formula, symmetry, functional, result
LiCuU2O2Se2, P-4m2, r²SCAN, density of states effective mass for electrons 1.0 mₑ; 300 K effective density of conduction-band states N_C 2.6e+19 per cm³; energy separation to the next conduction band of the same spin 0.08 eV; hole effective mass 8.4 mₑ; density-of-states mass m_d* for holes 9.0 mₑ; effective DOS N_v (T = 300 K) 6.8e+20 per cm³
CsLiTiSe3, Cmcm, r2SCAN+rVV10, density of states effective mass for electrons 1.4 mₑ; 300 K effective density of conduction-band states N_C 4.1e+19 per cm³; energy separation to the next conduction band 0.64 eV; hole effective mass 0.80 mₑ; density-of-states mass m_d* for holes 2.3 mₑ; effective DOS N_v (T = 300 K) 8.6e+19 per cm³
CuGa2AsTe2, I-4m2, r2SCAN+rVV10, density of states effective mass for electrons 0.060 mₑ; 300 K effective density of conduction-band states N_C 3.7e+17 per cm³; energy separation to the next conduction band 0.63 eV; hole effective mass 0.36 mₑ; density-of-states mass m_d* for holes 0.91 mₑ; effective DOS N_v (T = 300 K) 2.2e+19 per cm³
Fe4OF7, Cm, r2SCAN+U, density of states effective mass for electrons 25 mₑ; 300 K effective density of conduction-band states N_C 3.2e+21 per cm³; energy separation to the next conduction band of the same spin 0.00 eV; spin splitting between the conduction band edges 1.90 eV; density-of-states mass m_d* for holes 28 mₑ; effective DOS N_v (T = 300 K) 3.6e+21 per cm³
Ba5As2PO, Cmc21, r2SCAN+rVV10, density of states effective mass for electrons 5.5 mₑ; 300 K effective density of conduction-band states N_C 3.2e+20 per cm³; energy separation to the next conduction band of the same spin 0.00 eV; hole effective mass 1.1 mₑ; density-of-states mass m_d* for holes 2.2 mₑ; effective DOS N_v (T = 300 K) 8e+19 per cm³
SmBi3S6, P21/m, r2SCAN+rVV10, density of states effective mass for electrons 0.95 mₑ; 300 K effective density of conduction-band states N_C 2.3e+19 per cm³; energy separation to the next conduction band 0.40 eV; hole effective mass 1.1 mₑ; density-of-states mass m_d* for holes 1.3 mₑ; effective DOS N_v (T = 300 K) 3.9e+19 per cm³
LiSc(BH4)4, Ccc2, r²SCAN, density of states effective mass for electrons 13 mₑ; 300 K effective density of conduction-band states N_C 1.2e+21 per cm³; energy separation to the next conduction band 0.00 eV; hole effective mass 3.6 mₑ; density-of-states mass m_d* for holes 5.8 mₑ; effective DOS N_v (T = 300 K) 3.5e+20 per cm³
Sr2CuUS5, Cmc21, r²SCAN, density of states effective mass for electrons 8.0 mₑ; 300 K effective density of conduction-band states N_C 5.7e+20 per cm³; energy separation to the next conduction band of the same spin 0.00 eV; hole effective mass 1.5 mₑ; density-of-states mass m_d* for holes 2.2 mₑ; effective DOS N_v (T = 300 K) 8.4e+19 per cm³
SrCaNiF6, P-31c, r2SCAN+U, density of states effective mass for electrons 25 mₑ; 300 K effective density of conduction-band states N_C 3.2e+21 per cm³; energy separation to the next conduction band of the same spin 0.00 eV; spin splitting between the conduction band edges 0.43 eV; density-of-states mass m_d* for holes 30 mₑ; effective DOS N_v (T = 300 K) 4.2e+21 per cm³
K2NpSnO6, Fm-3m, r²SCAN, density of states effective mass for electrons 2.2 mₑ; 300 K effective density of conduction-band states N_C 8.4e+19 per cm³; energy separation to the next conduction band of the same spin 0.18 eV; density-of-states mass m_d* for holes 40 mₑ; effective DOS N_v (T = 300 K) 6.3e+21 per cm³; separation of the two highest valence bands in the VBM spin channel 0.36 eV
CuPO4, Pnma, r²SCAN, density of states effective mass for electrons 1.2 mₑ; 300 K effective density of conduction-band states N_C 3.3e+19 per cm³; energy separation to the next conduction band 0.18 eV; hole effective mass 2.5 mₑ; density-of-states mass m_d* for holes 6.6 mₑ; effective DOS N_v (T = 300 K) 4.3e+20 per cm³
vacancy-ordered double perovskite K2PdCl6, Fm-3m, r²SCAN, density of states effective mass for electrons 1.4 mₑ; 300 K effective density of conduction-band states N_C 4.3e+19 per cm³; energy separation to the next conduction band 0.79 eV; hole effective mass 1.9 mₑ; density-of-states mass m_d* for holes 7.6 mₑ; effective DOS N_v (T = 300 K) 5.2e+20 per cm³
K2DyTmTe4, P2/m, r2SCAN+rVV10, density of states effective mass for electrons 1.1 mₑ; 300 K effective density of conduction-band states N_C 3e+19 per cm³; energy separation to the next conduction band 0.01 eV; hole effective mass 0.51 mₑ; density-of-states mass m_d* for holes 0.99 mₑ; effective DOS N_v (T = 300 K) 2.5e+19 per cm³
CeAc2N3, Cmc21, r²SCAN, density of states effective mass for electrons 1.4 mₑ; 300 K effective density of conduction-band states N_C 4.3e+19 per cm³; energy separation to the next conduction band of the same spin 0.13 eV; hole effective mass 6.6 mₑ; density-of-states mass m_d* for holes 8.7 mₑ; effective DOS N_v (T = 300 K) 6.4e+20 per cm³
barium metaniobate, P4/m, r²SCAN, density of states effective mass for electrons 3.5 mₑ; 300 K effective density of conduction-band states N_C 1.7e+20 per cm³; energy separation to the next conduction band 0.00 eV; hole effective mass 3.2 mₑ; density-of-states mass m_d* for holes 7.1 mₑ; effective DOS N_v (T = 300 K) 4.8e+20 per cm³
BaMnSnS4, Fdd2, r2SCAN+rVV10, density of states effective mass for electrons 3.4 mₑ; 300 K effective density of conduction-band states N_C 1.6e+20 per cm³; energy separation to the next conduction band of the same spin 0.00 eV; hole effective mass 11 mₑ; density-of-states mass m_d* for holes 7.7 mₑ; effective DOS N_v (T = 300 K) 5.3e+20 per cm³
C4H12Cl4FeP, P63mc, r2SCAN+rVV10, density of states effective mass for electrons 14 mₑ; 300 K effective density of conduction-band states N_C 1.3e+21 per cm³; energy separation to the next conduction band of the same spin 0.00 eV; hole effective mass 5.4 mₑ; density-of-states mass m_d* for holes 6.9 mₑ; effective DOS N_v (T = 300 K) 4.6e+20 per cm³
C16H13NO4, P-1, r2SCAN+rVV10, density of states effective mass for electrons 10 mₑ; 300 K effective density of conduction-band states N_C 8e+20 per cm³; energy separation to the next conduction band 0.00 eV; hole effective mass 8.1 mₑ; density-of-states mass m_d* for holes 8.9 mₑ; effective DOS N_v (T = 300 K) 6.7e+20 per cm³
sodium aluminum tetrafluoride, Cmcm, r²SCAN, density of states effective mass for electrons 0.58 mₑ; 300 K effective density of conduction-band states N_C 1.1e+19 per cm³; energy separation to the next conduction band 2.65 eV; hole effective mass 3.6 mₑ; density-of-states mass m_d* for holes 8.8 mₑ; effective DOS N_v (T = 300 K) 6.5e+20 per cm³
Na2FeGeS4, I-4, r²SCAN, density of states effective mass for electrons 5.1 mₑ; 300 K effective density of conduction-band states N_C 2.9e+20 per cm³; energy separation to the next conduction band of the same spin 0.10 eV; spin splitting between the conduction band edges 0.92 eV; hole effective mass 2.4 mₑ; density-of-states mass m_d* for holes 3.9 mₑ
InSb3S6, P21/m, r2SCAN+rVV10, density of states effective mass for electrons 1.7 mₑ; 300 K effective density of conduction-band states N_C 5.3e+19 per cm³; energy separation to the next conduction band 0.17 eV; hole effective mass 1.2 mₑ; density-of-states mass m_d* for holes 2.5 mₑ; effective DOS N_v (T = 300 K) 1e+20 per cm³
Cr2P5O16, P2/c, r2SCAN+U, density of states effective mass for electrons 17 mₑ; 300 K effective density of conduction-band states N_C 1.8e+21 per cm³; energy separation to the next conduction band of the same spin 0.00 eV; spin splitting between the conduction band edges 3.35 eV; hole effective mass 5.3 mₑ; density-of-states mass m_d* for holes 3.4 mₑ
Fr2LiYbBr6, Fm-3m, r2SCAN+rVV10, density of states effective mass for electrons 7.9 mₑ; 300 K effective density of conduction-band states N_C 5.6e+20 per cm³; energy separation to the next conduction band of the same spin 4.83 eV; hole effective mass 1.8 mₑ; density-of-states mass m_d* for holes 5.4 mₑ; effective DOS N_v (T = 300 K) 3.2e+20 per cm³
Li2PbThS4, P2/m, r²SCAN, density of states effective mass for electrons 1.5 mₑ; 300 K effective density of conduction-band states N_C 4.4e+19 per cm³; energy separation to the next conduction band 0.43 eV; hole effective mass 0.86 mₑ; density-of-states mass m_d* for holes 2.3 mₑ; effective DOS N_v (T = 300 K) 8.6e+19 per cm³